Simulation summary

| compound | space group | method | volume [Å3/atom] |
|---|---|---|---|
| AuAgIn | F-43m | PBEsol | 21.5 |